First-principles data

monoclinic HfO2 (space group P21/c), S on O's site next to Zr on Hf's site, in its lowest form at each charge
functional: DD-r2SCAN
remark: not checked against measurements
relaxation volume (charge -1, Fermi level at the valence band top): 7.1 Å³
relaxation volume (charge -1, Fermi level at the conduction band bottom): 5.9 Å³

gallium(III) nitride (GaN), F at the N position complexed with Sn at the Ga position, ground-state structure at each charge state q
functional: r2SCAN
remark: not checked against measurements
relaxation volume (charge +1, Fermi level at the valence band top): 11.5 Å³
relaxation volume (charge +1, Fermi level at the conduction band bottom): 17.2 Å³
slope of the formation energy with tensile biaxial strain in the (001) plane (charge +1, Fermi level at the valence band top): -251 meV/%
slope of the formation energy with tensile strain under uniaxial stress along [100] (charge +1, Fermi level at the valence band top, minimum over orientations): -95 meV/%
slope of the formation energy with tensile strain under uniaxial stress along [100] (charge +1, Fermi level at the valence band top, maximum over orientations): -65 meV/%

bixbyite yttria, In in an interstitial position, ground-state configuration along the migration path
functional: HSE06
remark: not checked against measurements
relaxation volume (charge +1, Fermi level at the valence band top): 19.4 Å³
relaxation volume (charge +1, Fermi level at the conduction band bottom): 24.0 Å³

m-zirconium dioxide, C at the O position complexed with Cl at the O position, ground-state structure at each charge state q
functional: DD-r2SCAN
remark: not checked against measurements
relaxation volume (charge +3, Fermi level at the valence band top): 7.0 Å³
relaxation volume (charge +3, Fermi level at the conduction band bottom): 7.9 Å³
slope of the formation energy with tensile biaxial strain in the (001) plane (charge +3, Fermi level at the valence band top): -28 meV/%
slope of the formation energy with tensile strain under uniaxial stress along [100] (charge +3, Fermi level at the valence band top): 41 meV/%